We ran TASK on vacant Ga site near the interface of pseudomorphic Al0.5Ga0.5N on GaN(0001) (1.0-Å depth in GaN relative to interface 1, (0001) (Ga-polar) GaN face adjoining Al0.5Ga0.5N, bonded to 4 N atoms) (remark: one site in one model; the defect moves or rebonds away from this site; includes a wider rearrangement of the stack; the same calculation in HSE06 missed its lab check) and found that its +3/0 CTL relative to the GaN VBM is 0.03 eV.